{"compound": "SnIn3", "space_group": "Cmmm, orthorhombic", "system": "(010) biaxial strain, ε = -1.5%", "method": "revPBE", "density of states within about 0.2 eV of the Fermi level [states/eV per atom]": 0.451, "mean Fermi velocity [10⁵ m/s]": 9.779}
{"compound": "NiAs-type MoN", "method": "r2SCAN", "density of states within about 0.2 eV of the Fermi level [states/eV per atom]": 0.787}
{"compound": "HAsTe3", "space_group": "R-3, rhombohedral", "method": "PBE+D3(BJ)", "density of states within about 0.2 eV of the Fermi level [states/eV per atom]": 0.488}
{"compound": "Ni2CoRu", "space_group": "R3m, rhombohedral", "method": "LDA", "density of states within about 0.2 eV of the Fermi level [states/eV per atom]": 1.410, "spin polarisation near the Fermi level [%]": -23.30, "largest spin moment on one atom [μB]": 1.552}